Compound  Space group  Method  Remark  E − E(I41/a) [meV atom⁻¹]
YNbO4  C2/m  N12-SX  doubtful: it includes the strain energy of another functional's geometry  73.05